Calculated properties

| compound | symmetry | system | theory | remark | work function [eV] |
|---|---|---|---|---|---|
| Pt$_2$Cu | - | thin film exposing the (0001) face, around 13 angstroms thick, outermost platinum swapped out for nickel | HSE12 | doubtful | 3.85 |
| (110) HfTiNbPd surface | P4mm | 4.6 Å thick film | PBEsol | - | 4.09 |